First-principles data

At the G₀W₀@r²SCAN level, niobium trisulphide-HP shows a quasihole lifetime at 2 eV from one-shot GW of 10.9 fs and a hole IMFP at 2 eV (G0W0) of 2.3 nm.